Calculated properties

Calculations on a free-standing (001) film of 8 cation layers cut from non-polar orthorhombic (Pbcn) ZrO2 (indexed on a 5.0 × 5.6 × 5.2 Å cell, bare) with r2SCAN+rVV10 (remark: not checked against measurements) yield a bulk energy of the parent phase with respect to monoclinic P21/c bulk of 142.5 meV per cation.
Calculations on a free-standing (001) film of 6 cation layers cut from tetragonal (P42/nmc) HfO2 (indexed on a 3.6 × 3.6 × 5.2 Å cell, with 2 H2O taken up on each face per 25 Å² cell) with PBEsol on r2SCAN+rVV10 geometries (remark: not checked against measurements) yield a bulk energy of the parent phase with respect to monoclinic P21/c bulk of 134.8 meV per cation.
With HSE06 on r2SCAN+rVV10 geometries, we obtain for an isolated slab with 4 metal-atom layers built from bulk P42/nmc Hf$_{0.5}$Zr$_{0.5}$O$_2$ in the (110) orientation (indices w.r.t. 3.6×3.6×5.2 Å cell, alt. Hf/Zr planes, clean, symmetry locked) (remark: not checked against measurements) a bulk energy of the parent phase with respect to monoclinic P21/c bulk of 124.8 meV per cation.